## Mn2AlSi (1 0 0) surface [I4/mmm, #139], 3.7-Å-thick slab
AM05 results
work function: 4.20 eV

## Ti5VRh6 (0 0 1) surface [Immm, #71], 12.1-Å-thick slab
BEEF-vdW results
work function: 4.41 eV

## YMnC2 [P63/mmc], (11-20) surface, 5.0 Å film
HSE06 results
remark: doubtful: the cells may differ in a second way, such as a distortion that only some of them made, so their differences needn't come from the stated change
work function: 2.39 eV

## LaSc2Rh9 (1 0 0) surface [C2/m, #12], 8.4-Å-thick slab
r2SCAN results
work function: 4.35 eV

## Y3IrAu2In3 (10-10) surface [P-62m, #189], 19.8-Å-thick slab
r2SCAN results
work function: 3.46 eV

## Y2AuSi2 [P4/mbm], (100) surface, 13.6 Å film
r2SCAN results
work function: 3.00 eV

## BaRuIrGe2 (1 0 0) surface [I-4m2, #119], 12.8-Å-thick slab
TASK results
work function: 3.33 eV

## TiPt2Al, (110) surface slab, approx. thickness 8 Å, Ga instead of the outermost Al
r2SCAN results
remark: doubtful
work function: 4.51 eV

## Y3Pt2AuZn3, (10-10) surface slab, thickness: approx. 13 Å
r2SCAN results
work function: 3.37 eV

## BaAuGa2 (0 0 1) surface [Cmcm, #63], 7.2-Å-thick slab
r2SCAN results
work function: 2.96 eV

## HgI2, Al substituting for Hg in a sheet, 1 in 8
HSE06 results
remark: doubtful: the k-mesh, or the interpolation on it, may be too coarse
work function: 4.87 eV

## full-Heusler HfNi2Sn [Fm-3m], (110) surface, 6.6 Å film
HSE06 results
work function: 4.19 eV

## Mg4Zn3 (10-11) surface [P63/m, #176], 7.7-Å-thick slab
MVS results
work function: 3.33 eV

## ZrIr2Si, (001) surface slab, film thickness ~10 Å, plane indexed on the ordered lattice, Ni replacing the outermost Ir atoms
r2SCAN results
work function: 4.13 eV

## La3Pt2NiZnSn2 (1 1 0) surface [Amm2, #38], 7.8-Å-thick slab
r2SCAN results
work function: 2.73 eV

## Fe2Co2Pd, (101) film, about 11 Å thick (on the ordered crystal's own axes)
r2SCAN results
work function: 4.32 eV